First-principles data

Task: estimate the hybrid DFT (HSE06) result for the (Sr_Hf + Li_i) complex in monoclinic hafnia (charge 0, spin 1/2, about C1 symmetry) (remark: this charge is never the stable one).
Answer: sum of Hf atomic spin populations -0.03 electrons, sum of Li atomic spin populations 0.00 electrons, sum of O atomic spin populations 1.02 electrons and sum of Sr atomic spin populations 0.01 electrons

Task: estimate the HISS result for interstitial B in BN (F-43m) (net spin 0 μB at charge +3 and 1 μB at charge +2) (remark: one charge is never the lowest (negative U); this method missed its lab check).
Answer: (3+/2+) CTL above the VBM 3.58 eV and (3+/2+) CTL below the CBM 3.07 eV

Task: estimate the DD-r²SCAN result for Mg on Ga's site next to Mg on Ga's site in wurtzite GaN (P63mc) (in its lowest form at each charge) (remark: not checked against measurements).
Answer: algebraically smallest eigenvalue of Pij, the elastic dipole tensor, in the -1 charge state with EF at the valence-band edge (positive if the crystal expands) 5.7 eV, second-largest principal value of the elastic dipole tensor Pij at q = -1 with the Fermi level at the valence band edge (positive sign for expansion) 10.3 eV and largest principal elastic dipole component, q = -1, Fermi level referenced to and set at the VBM (positive sign for lattice dilation) 10.8 eV

Task: estimate the DFT (r2SCAN) result for a freestanding 1.28-nm-diameter nanowire oriented along the [110] direction of HfAl3 (I4/mmm) (D022 structure, 42 atoms per repeat, as Al31Hf11, 300 K, current along the wire) (remark: not checked against measurements).
Answer: ballistic conductance 6.13 G₀, conductance per unit cross-section in the ballistic limit 0.369 ×10¹⁵ S/m², (G_bal/A)/(G_bal/A)_bulk 0.793 and bulk-normalized conductivity (CRTA, same τ as bulk) 0.323

Task: estimate the DFT (r2SCAN) result for a freestanding (0001) thin film (t = 1.1 nm) of niobium disilicide (P6_222) (5 atomic layers).
Answer: separation of atomic planes 1 and 2 from the top after relaxation 2.199 Å, separation of atomic planes 2 and 3 from the top after relaxation 2.206 Å and separation of atomic planes 3 and 4 from the top after relaxation 2.206 Å

Q: What does harmonic transition-state theory on optB88-vdW//rev-vdW-DF2 give for the reaction Rh(MeCp)(chd)* → Rh(cyclo[CH2CHCHCHCHCH])(MeCp)* + H* on Rh(111) (chd: 1,3-cyclohexadiene) (remark: the same calculation in rev-vdW-DF2 missed its lab check on barriers; an adsorbate's ring lies on the surface, and has nearly left its metal)?
A: The 300 °C reverse rate constant per site at unit coverages, log10(k/s⁻¹) is -11.9.

Task: estimate the r²SCAN ΔSCF on r²SCAN+rVV10 geometries result for an N atom (bonded to 2 C and Hf; one of 2 alike) of intact adsorbed Hf(NMe2)4 on (0001) surface of AlN with three fluorine atoms for every four outermost aluminum atoms (coverage 1.00 per nm²) (remark: its lab check passed, but had no case like this; the slab has an unscreened polarization field; partly dissociated, with a bond stretched by over 18%; the slab's own field lowers the top's lines by roughly 0.55 eV against the substrate's; a bond of the surface opens).
Answer: BE(N 1s) relative to E_vac of the surface prior to adsorption (single-line experimental calibration) 403.45 eV, N 1s relative binding energy (substrate line set to zero) 0.12 eV and initial-state part of BE(N 1s) − BE(substrate N 1s) -0.33 eV

Q: What does DFT (r2SCAN) give for an O atom (bonded to 3 In and 1 Zn; 3.13 Å from the defect) at an O vacancy holding one H (charge -1; as H on metal; the missing O was bonded to 2 In and 2 Zn; nearest metals Zn at 1.8 Å, In at 2.3 Å, In at 2.4 Å, Zn at 2.7 Å and Zn at 3.6 Å) in amorphous oxide of In and Zn in the atomic ratio 1:5 (remark: such values missed their lab check; a learned potential made the glass; it may ionize in a larger cell; metals trap two of the electrons, and in HSE06 such forms are almost never as stable as charge +1; the sign means little, as η is near 1)?
A: The ¹⁷O C_Q is -2.37 MHz and the quadrupolar asymmetry parameter ηQ is 0.99.

Q: What does HSE06 on r²SCAN geometries give for a Ga atom (bonded to 5 O; 3.91 Å from the defect) at an O vacancy holding one H (charge +1; as H on metal; the missing O was bonded to 4 In; nearest metals In at 1.9 Å, In at 2.3 Å, In at 2.6 Å, In at 2.8 Å and In at 3.3 Å) in amorphous oxide of In and Ga in the atomic ratio 3:1 (remark: such values missed their lab check; a learned potential made the glass)?
A: The ⁷¹Ga quadrupole coupling C_Q (eQV_zz/h) is 23.1 MHz.

Task: estimate the r²SCAN + a Boltzmann size-effect model result for monoclinic cobalt monogermanide ((110) top surface, current along [001], single crystal with fully diffuse surfaces) (remark: not checked against measurements; its bulk resistivity comes from a calculation that missed its lab check).
Answer: line resistivity at 295 K (5 nm CD, aspect ratio 1) 71.3 μΩ-cm, line resistivity at 295 K (10 nm CD, aspect ratio 1) 55.5 μΩ-cm and line resistivity at 295 K (20 nm CD, aspect ratio 1) 46.4 μΩ-cm

Q: What does rev-vdW-DF2 give for Si3H8 on the Si-terminated (111) facet of TiSi2 (C54 structure) after preadsorption of 10.3 CH3 per nm² (1.36 nm² cell) (remark: this method missed its lab check on clean surfaces; the surface itself rearranges; it may split as it lands; an adsorbed state may be short-lived; the layer has a lower arrangement that the search missed; may include a further rebuilding of the surface; it binds differently on the clean surface)?
A: The adsorption energy relative to that on the clean surface (positive = destabilized) is 0.34 eV.

Task: estimate the transition-state theory on HSE06-D3(BJ)//r²SCAN+rVV10 result for the reaction N-H* + BCl3 → N-BCl2* + HCl (first ligand exchange) on α-cristobalite SiO2(101) with NH2 at an areal density of 4.9 × 10¹⁴ cm⁻² (1.63 nm² cell) (remark: r2SCAN+rVV10 missed its lab check on barriers; the products lie above the transition state; the surface is metastable, as it has a lower form).
Answer: log_10 k(100 °C) for barrier crossing by the adsorbed reactant (k in s⁻¹) 4.1, log_10 k(200 °C) for barrier crossing by the adsorbed reactant (k in s⁻¹) 6.0, log_10 k(300 °C) for barrier crossing by the adsorbed reactant (k in s⁻¹) 7.2 and log_10 k(400 °C) for barrier crossing by the adsorbed reactant (k in s⁻¹) 8.1

Task: estimate the r²SCAN+rVV10 result for the band of the Ga-O stretch of OH bonded to Ga (4 modes per cell) at the reacting site before the step O-H* + SiMe3(NMe2) → O-SiMe3* + HNMe2 on GaAs(110), with one OH on each top Ga and one H on each top As (1.4 nm² cell).
Answer: lowest harmonic frequency in the band 618 cm⁻¹ and position of the band's highest-lying mode in the harmonic approximation 630 cm⁻¹

Q: What does r²SCAN ΔSCF on HSE06 geometries give for an O atom (bonded to 1 Si at 1.60 Å and 1 Hf at 1.97 Å with an angle of 128°; 2.3 Å from the defect's centre; at the SiO2/HfO2 interface nearest the channel's upper face) at an O vacancy (charge 0; 0.1 Å into the amorphous SiO2 from the SiO2/HfO2 interface nearest the channel's upper face) in a stack of HfO2/SiO2 on a (001)-oriented silicon substrate (remark: atoms' shifts narrowly missed their lab check; one small model of the interface; a final state kept from drawing electrons into an empty level)?
A: The ΔEB(O 1s) relative to the average inside the defect-free amorphous SiO2 on the upper channel surface is -1.92 eV.

Task: estimate the LAK ΔSCF on r²SCAN geometries result for an In atom (with a share of the trapped electrons; neighbours O at 2.05, 2.19 and 2.34 Å; nearest metal In at 2.97 Å; 2.4 Å from the defect) at interstitial H (charge -1; as a hydroxyl; nearest metals Zn at 2.2 Å, In at 2.4 Å, In at 2.5 Å, In at 2.7 Å and In at 3.1 Å) in amorphous oxide of In and Zn in the atomic ratio 5:1 (remark: not checked against measurements; a learned potential made the glass; the structure isn't a minimum in HSE06; it may ionize in a larger cell; metals trap two of the electrons, and in HSE06 such forms are almost never as stable as charge +1; includes a lasting rearrangement of the glass; without the cell's charged background, about 0.2 eV higher per unit of positive charge).
Answer: XPS chemical shift ΔEb of the In 3d level relative to its mean in the defect-free film -0.28 eV

Task: estimate the r²SCAN+rVV10//rev-vdW-DF2 result for SiH4 on Me-amd-precovered Co/Si-terminated CoSi(100) (3.2 Me-amd/nm²) (1.56 nm² cell, Me-amd: N,N'-dimethylacetamidinate) (remark: the same calculation in rev-vdW-DF2 missed its lab check on clean surfaces; it may split as it lands; the layer has a lower arrangement that the search missed; the slab's lower magnetic state isn't used).
Answer: adsorption energy, with more negative values meaning stronger binding -1.14 eV

Q: What does r²SCAN+rVV10 give for the reaction Si-O + H2 → Si-H + H-O of one molecule with one Si-O bond in Al2SiO5 (amorphous) (at one 1.61 Å bond picked for a low product, with the attacked Si bonded to 4 O, and the leaving O to 1 Si and 1 Al at an angle of 113° to the bond) (remark: this method missed its lab check on reaction energies; a learned potential made the glass; other bonds change too; the search is unsure in glasses with a metal)?
A: The E(product) − E(empty glass) − E(free molecule) is 0.47 eV.

Q: What does HISS give for Al on Zn's site next to a vacancy of In in InGaZnO4 (P2/m) (with its cations ordered, on the In site with 6 O neighbours at a mean 2.19 Å, net spin 1 μB at charge -1 and 0 μB at charge -2) (remark: such values missed their lab check)?
A: The E_rel (q = -1, from the q = -2 geometry) is 1.27 eV, the SHR in charge state -1, from the geometry of charge state -2 is 40, the effective phonon frequency ħΩ for charge state -1 in the -1/-2 configuration coordinate diagram is 28 meV, the E_rel (q = -2, from the q = -1 geometry) is 1.38 eV, the SHR in charge state -2, from the geometry of charge state -1 is 38 and the effective phonon frequency ħΩ for charge state -2 in the -1/-2 configuration coordinate diagram is 33 meV.

Task: estimate the DFT (r2SCAN) result for Te_Si in diamond cubic silicon (neutral) (remark: rough, as its electronic state depends on the k-points).
Answer: nearest-neighbor Te–Si distance 2.64 Å and distance from Te to each of its 2nd to 4th closest Si neighbours 2.68 Å

Q: What does RPBE on r²SCAN geometries give for Sn_B in hafnium diboride (P6/mmm) (remark: not checked against measurements; may not be converged with the cell's size)?
A: The solution energy of Sn relative to bulk Sn and bulk B is 7.95 eV.

Q: What does optB88-vdW//rev-vdW-DF2 give for the reaction Ni(Me-amd)2(g) → Ni(s) + 7/2 C(s) + 2 N2(g) + 9/2 CH4(g) (Me-amd: N,N'-dimethylacetamidinate) (remark: this method missed its lab check, putting depositions too far uphill)?
A: The ΔE_rxn (electronic) is -3.75 eV, the ΔrG at 200 °C, pi = 1 bar for every gas is -7.54 eV, the ΔrG at 300 °C, pi = 1 bar for every gas is -8.24 eV and the ΔrG at 400 °C, pi = 1 bar for every gas is -8.92 eV.

Task: estimate the rev-vdW-DF2 result for an ordered monolayer of the thiol C11H22S (R-SH → RS* + ½ H2, R = undec-10-enyl) on bare Ni(111) (4.81 molecules per nm², 1 per cell).
Answer: count of tail torsion angles in the gauche state 0 per cell, mean number of adsorbate–substrate bonds 3 per molecule and average length of the bonds between the molecule's sulfur and surface nickel 2.19 Å

Q: What does r²SCAN on r²SCAN+rVV10 geometries give for 2H-MoTe2 (P63/mmc) with O on 6.25% of the Te sites (1.6×10²¹ cm⁻³) (bulk layered crystal, periodic array of neutral dopants, at the undoped r2SCAN+rVV10 lattice, no spin-orbit coupling) (remark: not checked against measurements)?
A: The free-carrier-to-dopant ratio n_free/N_dop (carriers in host bands) is 0.00.

Task: estimate the DFT (r2SCAN) result for a Zn atom (bonded to 4 O; 2.53 Å from the defect) at interstitial H (charge -1; as a hydroxyl; nearest metals Zn at 2.5 Å, Zn at 2.7 Å, Zn at 2.8 Å, Zn at 2.8 Å and Ga at 3.0 Å) in amorphous In-Ga-Zn oxide (In:Ga:Zn = 1:1:4) (remark: such values missed their lab check; a learned potential made the glass; metals trap two of the electrons, and in HSE06 such forms are almost never as stable as charge +1).
Answer: electric quadrupole interaction constant C_Q(⁶⁷Zn) 47.8 MHz and quadrupolar asymmetry parameter ηQ 0.19